Formula, Symmetry, Method, Formation enthalpy [eV/atom]
LiCaCuGeSe₄, "I4̄, no. 82", r2SCAN meta-GGA, -1.0